Computed values

Crystal  Space group  Theory  Energy relative to the Pbca structure [meV/atom]
hexagonal tungsten(VI) oxide  P6/mmm, #191  LDA  27.97
anatase titanium dioxide  I4₁/amd, #141  GGA-PBEsol  -6.97